DFT results

DFT (r2SCAN) predicts that the bcc Mo(110) / 7.2 C atoms per nm² / hcp Ru(0001) junction (bottom-up sequence, lattice matching 14:15 (surface cells), largest strain 1.4%, in-plane rotation of close-packed rows 11° per successive crystal) (remark: this method missed its lab check; an idealized interface; the parted faces rebuild; a lower structure may exist) has a minimum work of separation of 4.53 J/m².
r2SCAN+SOC gives Mo2BC (Cmcm) (r2SCAN structure, axes c < a < b) (remark: the lattice has imaginary phonons at 295 K in one or more functionals) a specific Sharvin conductance, (111) plane of 0.753 ×10¹⁵ S/m².
DFT (r2SCAN) gives polar orthorhombic (Pca21) ZrO2 with Ti on 6.25% of the cation sites ((001) film at +2% biaxial strain, one quasi-random Zr30Ti2O64 cell, uniform polarization reversal with the polar and spacer layers swapping roles) (remark: not checked against measurements; probably an upper bound) a polarization switching barrier of 2.1 meV per formula unit.
CCSD(T)//PBE0-D3(BJ) predicts that the gas-phase reaction AlMeCl2 + HF → AlFCl2 + CH4 (remark: not checked against measurements; the reactants first form a complex; the barrier from the reactants' complex may be much higher) has a one-step barrier height in enthalpy at 298 K with respect to the free reactants of -13.1 kJ mol⁻¹.
DFT (r2SCAN) predicts that an In atom (bonded to 5 O; 2.57 Å from the defect) at an O vacancy (charge 0; the missing O was bonded to 3 In; nearest metals In at 1.7 Å, In at 1.9 Å, In at 2.6 Å, Ga at 3.4 Å and Ga at 3.5 Å) in amorphous In-Ga oxide (In:Ga = 1:1) (remark: such values missed their lab check, which had only other elements; a learned potential made the glass) has a quadrupole coupling constant C_Q of ¹¹⁵In of 245 MHz and an EFG asymmetry parameter η of 0.83.
DD-r2SCAN gives a missing Si atom (V_{Si}) in zircon-type HfSiO4 (M_tot = 1 μ_B at q = -1, M_tot = 2 μ_B at q = -2, metastable state at q = -1) (remark: may be a broken-symmetry spin state; one charge is never the lowest (negative U); the spin is unsure) an offset ΔQ of the potential energy curve minima for charge states -1 and -2 of 4.03 amu^½ Å and a largest atomic displacement between the -1 and -2 charge states of 0.20 Å.
r2SCAN-D4//ωB97X-D3(BJ) gives dissociative electron capture by gaseous HfHCl3 to give HfCl3 + H⁻ (remark: not checked against measurements) a thermochemical reaction threshold ΔE(0 K) of 2.48 eV.
rev-vdW-DF2//r2SCAN+rVV10 gives SiHCl3(ads) on surface-fluorinated monoclinic-phase ZrO2(-111) with 18.0 F per 100 Å² (0.75 intact molecules per nm²) (remark: not checked against measurements; the surface is metastable, as it has a lower form) an adsorption energy (negative if bound) of -0.36 eV.